crystal, space group, theory, density of states within about 0.2 eV of the Fermi level [states/eV per atom]
In3MgBa2, Cm, DFT (PBEsol), 0.576